Calculated properties

Within G0W0@ωB97X-D3(BJ)//ωB97X-D3(BJ), gaseous AlH2 (name: aluminium dihydride) (remark: not checked against measurements) is found to have a binding energy of occupied level 1 (counted from the highest, with levels of like energy grouped) of 8.1 eV, a binding energy of occupied level 2 (counted from the highest, with levels of like energy grouped) of 11.2 eV, a binding energy of occupied level 3 (counted from the highest, with levels of like energy grouped) of 11.6 eV, a binding energy of occupied level 4 (counted from the highest, with levels of like energy grouped) of 13.9 eV and a binding energy of occupied level 5 (counted from the highest, with levels of like energy grouped) of 14.6 eV.
Within RPBE on r2SCAN geometries, the recoil ejection of H from the surface of Si(111):H (1 H per top Si) + 3.5 HCl/nm² (1.15 nm² slab at 0 K, H launched along the outward normal from 0.20 Å below the top atom, 1 bond to substrate Si) (remark: the same calculation in r2SCAN missed its lab check on differences between elements' cohesive energies) is found to have a frozen-atom removal energy (to take neutral H far away with every atom frozen) of 3.69 eV.
O on P's site next to Si on In's site in zinc-blende InP in F-43m (charge +1, spin 1/2, about Cs symmetry, nucleus: Si with 1 O at 1.62 Å and 3 P at 2.30 to 2.37 Å, part of the defect, 4.22 Å from the atom with the most spin) was studied in HSE (remark: this charge is never the stable one), where its net spin on the atom (in its Voronoi cell) equals 0.012 electrons, its net s spin on the atom (in its PAW sphere) equals 0.002 electrons and its net p spin on the atom (in its PAW sphere) equals 0.006 electrons.
Within TASK, missing O atom near the interface of a HfO₂ film on GaN(0001) (amorphous HfO₂ on GaN(0001) (Ga face), interface no. 1, 3.0 Å from the interface into the HfO₂, site with 3 Hf nearest neighbours) (remark: one site in one model; shallow levels aren't counted; the defect moves or rebonds away from this site; a lower structure may be missing) is found to have a stable charge across the gap of GaN of 2 e.
A Be–Mn defect pair (Beᵢ–Mn_Ga) in wurtzite GaN (charge +2, Cs symmetry, local vibrational mode: the 5th highest of 7, in a phonon gap) was studied in r²SCAN, where its share of the mode's kinetic energy (on the defect's Be) equals 0.42, its share of the mode's kinetic energy (on an N 1.68 Å from the defect's Be, the higher in share of 2 such) equals 0.14, its share of the mode's kinetic energy (on an N 1.68 Å from the defect's Be, the lower in share of 2 such) equals 0.12, its share of the mode's kinetic energy (on an N 1.64 Å from the defect's Be) equals 0.06, its share of the mode's kinetic energy (on a Ga 2.25 Å from the defect's Be) equals 0.04 and its share of the mode's kinetic energy (on a Ga 2.27 Å from the defect's Be, the higher in share of 2 such) equals 0.03.
Within rev-vdW-DF2, HCOOH on Rh(100) is found to have a shortest bond from adsorbate O to surface Rh of 2.15 Å, a longest O-C bond length within the adsorbate of 1.31 Å, a C-H bond length within the adsorbate of 1.10 Å and a O-H bond length within the adsorbate of 1.02 Å.
Within HSE06 on r2SCAN geometries, an O atom (bonded to 1 Ga and 2 Zn at 1.80 to 1.95 Å) in amorphous In-Ga-Zn oxide (In:Ga:Zn = 1:3:6) (defect-free, quenched sample 6) (remark: such values missed their lab check; a learned potential made the glass) is found to have a quadrupole coupling C_Q of ¹⁷O of -3.10 MHz.
Pd diffusing by the vacancy mechanism in Mo₂C in Pbcn (substituting for Mo, with an Mo vacancy partner, cell setting a < c < b) was studied in PBEsol on r2SCAN geometries (remark: the same calculation in r2SCAN missed its lab check), where its activation energy of diffusion at a fixed vacancy concentration equals 2.52 eV.
Within TASK, V_Si near the interface of ZrO₂-capped SiO₂ on Si(001) (in Si, 7.2 Å from interface 1 (upper Si(001) face in contact with SiO₂), site coordinated by 4 Si) (remark: one site in one model; a nearby site is lower; a lower state of another sort isn't counted; the defect moves or rebonds away from this site; the same calculation in HSE06 missed its lab check) is found to have a transition level above valence band of Si (0/-1) of 0.40 eV.
An O–Zr defect pair (Oᵢ–Zr_Si) in alpha-quartz SiO₂ in P3₂21 (N↑ − N↓ equivalent to 2 μB at q = +2 and 1 μB at q = +1) was studied in HSE (remark: it has rearranged away from the named sites), where its transition level above valence band (+2/+1) equals 0.93 eV and its transition level below conduction band (+2/+1) equals 6.89 eV.
Within r2SCAN+rVV10, polar orthorhombic (Pca21) HfO₂ with La on 6.25% of the cation sites and compensating vacancies on 1.56% of the O sites (ε = +3% (biaxial), (001) film, Hf₃₀La₂O₆₃ SQS supercell, uniform P reversal, oxygen moving across the cation planes via a Pbcm structure) (remark: not checked against measurements) is found to have a switching barrier of 168.4 meV per formula unit, an energy of the reversed state relative to the start, with the dopants left in place of 8.9 meV per formula unit and a spontaneous polarization (half the charge switched along c) of 73.6 μC/cm².
One impact of a neutral 25 eV Ar atom on bare MgO(100) (incident along the normal, aimed at a point 0.1 Å from the highest Mg atom, on a line that passes 0.10 Å from Mg at the top and 0.09 Å from O 2.1 Å below the top, slab at 0 K, depths below the host's highest atom, negative above it) was studied in r2SCAN molecular dynamics (remark: the total energy wasn't well conserved; one trajectory, not a mean), where its gain in potential energy (at 1.2 fs) equals -0.03 eV, its gain in potential energy (at 7.1 fs) equals -0.05 eV, its gain in potential energy (at 13 fs) equals 0.00 eV, its gain in potential energy (at 18.9 fs) equals 0.90 eV, its gain in potential energy (at 25.3 fs) equals 9.10 eV and its gain in potential energy (at 26.8 fs) equals 11.26 eV.
Within rev-vdW-DF2, the surface reaction SiH₄(ad) → SiH₃(ad) + H(ad) on the Si termination of C54-TiSi₂(111) in the presence of 15.4 preadsorbed F atoms per nm² (in-plane cell area 1.36 nm²) (remark: this method missed its lab check on clean surfaces' barriers; the surface itself rearranges; the layer rearranges into a lower form than its reference; the layer has a lower arrangement that the search missed; counts from the reactant's rearranged layer; may include a further rebuilding of the surface; the barrier may be too low, as DFT didn't follow the whole path) is found to have an activation barrier from the adsorbed reactant of 1.34 eV.
A C–Be defect pair (C_N–Be_B) in h-BN in P6₃/mmc (at the measured lattice, charge +1, spin 1/2, about Cs symmetry, nucleus: N with 3 B at 1.44 to 1.45 Å, 2.48 Å from the atom with the most spin, mean of 2 alike) was studied in HSE, where its principal ¹⁴N hyperfine value (smallest in size) equals 1.94 MHz, its principal ¹⁴N hyperfine value (middle in size) equals 2.14 MHz, its principal ¹⁴N hyperfine value (largest in size) equals 6.76 MHz and its core-polarization part of the isotropic ¹⁴N hyperfine coupling equals -1.47 MHz.
Within RPBE, a single H atom adsorbed on Ir(100) (remark: not checked against measurements) is found to have an adsorption energy from the free atom (negative if bound) of -2.803 eV.
An In atom (bonded to 5 O; to 6 O without the defect; 2.56 Å from the defect) at an O vacancy holding two H (charge +2; as one H on metal and a hydroxyl; the missing O was bonded to 3 In and 1 Zn; nearest metals In at 2.1 Å, In at 2.1 Å, Zn at 2.5 Å, In at 2.6 Å and Zn at 3.2 Å) in amorphous In-Ga-Zn-O (In:Ga:Zn = 2:1:3) was studied in LAK on r2SCAN geometries (remark: such values missed their lab check, which had only other elements; a learned potential made the glass), where its quadrupole coupling C_Q of ¹¹⁵In equals -269 MHz.
the third intermediate in the aqueous cleavage of the Ge-O bond of GeF3-OSi(OH)3 (a cluster model of a silicate of Ge) by HCl (3 further explicit waters, etchant at 1 mol/L, its parts already together, associative path; at this point: adduct) was studied in ωB97M-V/SMD//B3LYP-D4, where its Ge-O Wiberg bond order (bond to the leaving group) equals 0.38, its intrinsic atomic orbital charge on the central Ge equals 1.69 e, its intrinsic atomic orbital charge on the leaving O equals -0.84 e and its Ge-Cl Wiberg bond order (new bond) equals 0.74.
Within r²SCAN, N on O's site next to Ti on Hf's site in HfSiO4 in I41/amd (charge -1, atom: Hf with 7 O at 2.10 to 2.30 Å and 1 N at 2.25 Å, 2.2 Å from the defect) is found to have a Bader charge of Hf (ground state) of 2.70 e and a change in the Bader charge of Hf (from the perfect crystal) of -0.04 e.
the reaction HfHCpCl* → HfHCl* + (Cp)* on Hf/N-terminated HfN(100) was studied in rev-vdW-DF2 (remark: close to its periodic image, so may depend on the cell's size; a much lower path may exist; DFT didn't follow the whole path), where its Hf-C distance in the transition state (breaking bond) equals 3.87 Å, its magnitude of the transition state's imaginary frequency (rigid slab) equals 25 cm-1, its net Bader charge on the adsorbate in the transition state equals -1.01 e and its zero-point correction to the forward barrier equals -0.05 eV.
Ge on Zr's site next to Nb on Zr's site in monoclinic ZrO2 in P21/c (in its lowest form at each charge) was studied in DD-r2SCAN (remark: not checked against measurements), where its relaxation volume (charge +1, Fermi level at the valence band top) equals -8.3 Å³, its relaxation volume (charge +1, Fermi level at the conduction band bottom) equals -8.0 Å³, its slope of the formation energy with tensile biaxial strain in the (001) plane (charge +1, Fermi level at the valence band top) equals 333 meV/% and its slope of the formation energy with tensile strain under uniaxial stress along [100] (charge +1, Fermi level at the valence band top) equals 100 meV/%.
Within r²SCAN, a Sc–Sc defect pair (Sc_Hf–Sc_Hf) in HfO₂ in Pca2₁ (global-minimum configuration found for each charge state) (remark: the pair may not be bound; its two charges lie on unlike sites or axes; not checked against measurements) is found to have a transition level above valence band (0/-2) of 0.46 eV, a pressure coefficient of the transition level's height above the valence band (0/-2) of -4 meV/GPa and a pressure coefficient of the transition level's depth below the conduction band (0/-2) of 15 meV/GPa.
A Li–Ag defect pair (Liᵢ–Ag_Zn) in wurtzite ZnO in P6₃mc (charge +1, spin 1/2, about Cs symmetry, nucleus: Ag with 4 O at 2.03 to 2.38 Å and 1 Li at 2.60 Å, part of the defect and with the most spin) was studied in HSE (remark: transition-metal guests' couplings missed their lab check; the orbital term is left out, and may be large), where its isotropic ¹⁰⁷Ag hyperfine coupling a equals -65.3 MHz and its axial ¹⁰⁷Ag hyperfine coupling b (A∥ = a + 2b) equals -28.3 MHz.
An In atom (neighbours O at 2.02, 2.28, 2.31, 2.35 and 2.55 Å; H at 1.72 Å; nearest metal In at 3.27 Å; 1.72 Å from the defect) at an O vacancy holding one H (charge -1; as H on metal; the missing O was bonded to 3 In and 1 Ga; nearest metals Ga at 1.7 Å, In at 1.9 Å, In at 2.4 Å, In at 2.5 Å and In at 3.6 Å) in a-In-Ga-O (cation ratio In:Ga = 3:1) was studied in LAK on r2SCAN geometries (remark: such values missed their lab check, which had only other elements; a learned potential made the glass; it may ionize in a larger cell; metals trap two of the electrons, and in HSE06 such forms are almost never as stable as charge +1), where its quadrupole coupling C_Q of ¹¹⁵In equals -593 MHz and its field-gradient asymmetry η equals 0.25.
An O–Mg defect pair (O_As–Mg_Ga) in zincblende GaAs in F-43m (charge -2, atom: O with 2 Ga at 1.92 Å and 1 Mg at 1.99 Å, part of the defect) was studied in PBEsol ΔSCF on r2SCAN geometries (remark: such values missed their lab check; one k-point can split like atoms by about 0.3 eV; less sure, as charge may have moved towards the hole), where its core-level O 1s binding-energy shift (relative to O on As's site at charge +1) equals -1.23 eV.
Within RPBE-D3//r2SCAN+rVV10, H₂ on the bare (110) surface of rutile SnO₂ (coverage 0.78 per nm², reacted: split into H (on O) and H (on Sn), 1 H-H bond opened) (remark: depends on the slab's thickness; other products may be lower) is found to have a reactive adsorption energy from the gas (negative if exothermic) of -0.94 eV.
Within HSE06 on r2SCAN geometries, a Zn atom (bonded to 4 O; 3.62 Å from the defect) at interstitial H (charge -1; as H on metal; nearest metals In at 1.8 Å, In at 1.9 Å, Zn at 2.9 Å, Zn at 3.0 Å and Zn at 3.2 Å) in amorphous In-Zn oxide (In:Zn = 1:1) (remark: such values missed their lab check; a learned potential made the glass; usually not the lowest form at this charge) is found to have a quadrupole coupling C_Q of ⁶⁷Zn of 19.6 MHz.
Al(CH3)3 adsorbed on Al-terminated θ-CuAl2(001) precovered with 2.2 Me-amd per nm² (1.83 nm² cell, Me-amd: N,N'-dimethylacetamidinate) was studied in optB88-vdW//rev-vdW-DF2 (remark: the same calculation in rev-vdW-DF2 missed its lab check on clean surfaces; the layer has a lower arrangement that the search missed), where its adsorption energy (negative if bound) equals -1.32 eV.
Ge_3≡Ge• + Cl near the HfO₂/Ge(001) interface (top interface HfO₂/Ge(001), no. 1, 0.4 Å on the Ge side) was studied in TASK (remark: one site in one model; shallow levels aren't counted; a lower structure may be missing), where its stable charge across the gap of Ge equals 0.00 e.
the reaction Ta(CH3NCH2)(N(CH3)2)4* → Ta(N(CH3)2)4* + CH3NCH2* on N-terminated ε-TaN(10-11) was studied in r2SCAN+rVV10//rev-vdW-DF2 (remark: this method puts whole depositions too far uphill), where its reaction energy (each species adsorbed separately) equals -2.36 eV.
Substitutional Ta on the Hf site in HfZrO₄ in Pc (polar orthorhombic phase, Hf and Zr in alternate (001) planes, charge -1, spin 1, about C1 symmetry, nucleus: Zr with 7 O at 2.05 to 2.33 Å, 3.36 Å from the atom with the most spin) was studied in HSE (remark: hardly checked against measurements for such a metal; the isotropic part lacks core polarization), where its axial ⁹¹Zr hyperfine coupling b (A∥ = a + 2b) equals -0.44 MHz.
Within DD-RSH-CAM, substitutional Mo on the Mg site in MgZnSe₂ in P-4m2 (alloy with ordered site occupancies) is found to have a highest stable charge of 2 e and a lowest stable charge of -1 e.
an (010)-oriented 180° domain boundary in polar orthorhombic Zr₀.₈₇₅Ce₀.₁₂₅O₂, space group Pca2_1 (opposite tetragonal pattern on the two sides, polar layers in registry, local Pbca structure, one random alloy configuration, 168-site supercell) was studied in HSE06 on r2SCAN+rVV10 geometries (remark: not checked against measurements), where its wall energy equals 0 mJ/m².